AuBa4Co2Zn (P-6m2, hexagonal) was studied in r2SCAN, where its theoretical density equals 5.163 g/cm³, its nearest-neighbor distance averaged over all atoms equals 2.979 Å, its unit-cell parameter a equals 4.472 Å, its c-axis lattice parameter equals 17.26 Å and its ⟨d⟩ from the Co site to its 3 NNs equals 2.582 Å.